intermetallic NaCuSn3 (space group I4mm); DFT-r2SCAN; formation enthalpy: -0.06 eV per atom
bismuth tin oxide (BiSn7O16) (space group Immm); r2SCANh; formation enthalpy: -1.72 eV per atom
lanthanum nickel silicide (LaNi5Si3) (space group Cmcm); DFT-r2SCAN; formation enthalpy: -0.70 eV per atom
TaRhGe (space group Pnma); DFT-r2SCAN; formation enthalpy: -0.59 eV per atom
CdBi8Ca8K7Cl48 (space group P-3); DFT-r2SCAN; formation enthalpy: -1.90 eV per atom
zinc-blende MgSe (space group F-43m); r2SCAN+rVV10; formation enthalpy: -1.45 eV per atom; vs measured: MgSe (NaCl type (B1), Fm-3m): formation enthalpy -272 kJ/mol (298 K)
NbSn2 (space group P6222); DFT-r2SCAN; formation enthalpy: -0.08 eV per atom
Ta24W7Cu (space group Fm-3m); DFT-r2SCAN; formation enthalpy: -0.01 eV per atom
brannerite-type V2MgO6; DFT-r2SCAN; formation enthalpy: -2.66 eV per atom; vs measured: formation enthalpy -2.5353 eV/atom (298 K)
intermetallic FeCuSn (space group P4/nmm); DFT-r2SCAN; formation enthalpy: 0.10 eV per atom
VAl (space group Cmmm); DFT-r2SCAN; formation enthalpy: -0.31 eV per atom
AlAgSeS (space group Cc); r2SCANh; formation enthalpy: -0.87 eV per atom
zinc beryllium sulfide (Zn4BeS5) (space group I-4m2); DFT-r2SCAN; formation enthalpy: -1.01 eV per atom
Sr3Sc2O5Br2 (space group I4/mmm); DFT-r2SCAN; formation enthalpy: -3.25 eV per atom
intermetallic Ni5Pd4 (space group I4/mmm); DFT-r2SCAN; formation enthalpy: 0.02 eV per atom
sodium chromium oxide (Na4CrO5) (space group P-1); r2SCAN+U; formation enthalpy: -1.80 eV per atom
Zr7TiMo4O16(PO4)8 (space group P1); DFT-HSE06; formation enthalpy: -2.74 eV per atom
Bi8Ge5SiO24 (space group I-4); r2SCANh; formation enthalpy: -1.69 eV per atom
CaC2O2N2 (space group R3c); r2SCAN+rVV10; formation enthalpy: -1.40 eV per atom
iron cobalt germanide (Fe2Co2Ge) (space group R-3m); DFT-r2SCAN; formation enthalpy: -0.17 eV per atom
intermetallic Ca3Au2Bi2 (space group Cmmm); r2SCAN+rVV10; formation enthalpy: -0.86 eV per atom
intermetallic AcPtAl (space group P2_13); DFT-r2SCAN; formation enthalpy: -1.12 eV per atom
Sr7MgZr8(BO3)16 (space group R-3), no spin; r2SCAN0; formation enthalpy: -3.20 eV per atom
sodium molybdenum selenide (NaMo3Se3) (space group P6_3/m); r2SCAN+rVV10; formation enthalpy: -0.74 eV per atom
strontium iron nitride (Sr8Fe3N8) (space group C2/m); DFT-r2SCAN; formation enthalpy: -0.78 eV per atom
GaCdAsS (space group R3m); HSE06+D3; formation enthalpy: -0.57 eV per atom
bismuth magnesium sulfide (Bi2MgS4) (space group R-3m); HSE06+D3; formation enthalpy: -0.74 eV per atom
nickel titanium telluride (Ni2TiTe3) (space group P2_1/m); r2SCAN+rVV10; formation enthalpy: -0.51 eV per atom
BeIn16Ge7Te32 (space group I-4); DFT-PBEsol; formation enthalpy: -0.14 eV per atom
rock-salt HfN, no spin; r2SCAN+rVV10; formation enthalpy: -1.97 eV per atom; vs measured: HfN (Fm-3m): formation enthalpy -373.6 kJ/mol (298.15 K)
copper scandium oxide (Cu2ScO4) (space group C2/c); DFT-r2SCAN; formation enthalpy: -1.82 eV per atom
Tl2Hf(BO3)2 (space group R-3m); r2SCAN+rVV10; formation enthalpy: -2.51 eV per atom